Calculated properties

- a C dangling bond (backed by three Si) near the interface of SiO2 on the polar faces of 4H-SiC (model 4), 0.8 Å into the 4H-SiC from interface 2, the C face, (000-1), of 4H-SiC against SiO2, total charge 0, reaction: C• + H2 → C-H + H: RPBE (remark: one path at one site in one model; the products have a lower arrangement; the same calculation in HSE06 missed its lab check) energy of the final state relative to the neutral dangling bond alone and H2 in the gas 1.07 eV
- near-interface N dangling bond back-bonded to three Ga atoms in Si3N4/GaN(1-100), 1.0 Å into the GaN from interface 2, total charge 0, reaction: N• + H2 → N-H + H: r2SCAN+rVV10 (remark: one path at one site in one model; not checked against measurements) energy of the final state relative to the neutral dangling bond alone and H2 in the gas -0.13 eV, reaction energy from separated reactants to separated products 0.03 eV
- an N dangling bond (backed by three Al) near the interface of Al2O3 on Al0.25Ga0.75N(0001), 1.1 Å into the Al0.25Ga0.75N from interface 2, the N face, (000-1), of Al0.25Ga0.75N against Al2O3, total charge 0, reaction: N• + H2 → N-H + H: HSE06 (remark: one path at one site in one model; the H2 is bound to the site; the released atom ends up bonded, not free; not checked against measurements) energy of the final state relative to the neutral dangling bond alone and H2 in the gas -0.15 eV, reaction energy from separated reactants to separated products -0.29 eV
- a C dangling bond (backed by three Si) near the interface of Al2O3 on 4H-SiC(0001), 1.0 Å into the 4H-SiC from interface 2, the C face, (000-1), of 4H-SiC against Al2O3, total charge 0, reaction: among the atoms of C• + H2, a step that breaks C-H and Al-H and forms C-H, Al-H and Al-H: RPBE (remark: one path at one site in one model; an end point may not be fully relaxed; the same calculation in HSE06 missed its lab check) energy of the final state relative to the neutral dangling bond alone and H2 in the gas 1.01 eV, reaction energy from separated reactants to separated products 0.62 eV
- three-coordinate Ge site (all three neighbors Si) close to the interface in SiO2-covered unstrained Si0.75Ge0.25(001), 0.5 Å into the Si0.75Ge0.25 from interface 2, total charge 0, reaction: Ge• + H2 → Ge-H + H: RPBE (remark: one path at one site in one model; the end was held apart, and is no minimum; the same calculation in HSE06 missed its lab check) energy of the final state relative to the neutral dangling bond alone and H2 in the gas 1.74 eV
- a Si dangling bond (backed by three Si) near the interface of HfO2/SiO2 on Si(001) (model 2), 0.6 Å into the Si from interface 1, the upper (001) face of Si against SiO2, total charge 0, reaction: Si• + H2 → Si-H + H: r2SCAN+rVV10 (remark: one path at one site in one model; the end is hardly a minimum; the products have a lower arrangement; the same calculation in HSE06 missed its lab check) energy of the final state relative to the neutral dangling bond alone and H2 in the gas 1.01 eV
- near-interface N dangling bond back-bonded to two Ga and one Al for Si3N4 on polar Al0.25Ga0.75N faces, 1.0 Å into the Al0.25Ga0.75N from interface 2, the N face, (000-1), of Al0.25Ga0.75N against Si3N4, total charge 0, reaction: N• + H2 → N-H + H: LC-ωPBE (remark: one path at one site in one model; the dangling bond's spin starts on another atom; the bonds that change differ from those named; the released atom ends up bonded, not free; an end point may not be fully relaxed; the path dips below its end; not checked against measurements) energy of the final state relative to the neutral dangling bond alone and H2 in the gas 0.14 eV
- near-interface N dangling bond back-bonded to three Ga atoms in SiO2/GaN(1-100), 0.8 Å into the GaN from interface 1, total charge 0, reaction: N• + H2 → N-H + H: HISS (remark: one path at one site in one model; the products have a lower arrangement; not checked against measurements) energy of the final state relative to the neutral dangling bond alone and H2 in the gas -0.26 eV